Computed values

LC-ωPBE-D3(BJ)/SMD//B3LYP-D4 with no outer waters and a literature proton hydration energy run on aqueous-phase deprotonation [Cr(NH3)4(H2O)2]³⁺ → [Cr(NH3)4(OH)(H2O)]²⁺ + H⁺ (remark: the same calculation in ωB97M-V/SMD missed its lab check; the method's mean absolute error on like measurements is 4.1 log units) finished: acid dissociation constant (pKa) at 25 °C = 2.0
ωB97M-V//ωB97X-D3(BJ) run on gas-phase dissociation Ir(MeCp)(CO)⁻ → Ir(CO)⁻ + MeCp (remark: not checked against measurements) finished: dissociation energy D_0 = 3.75 eV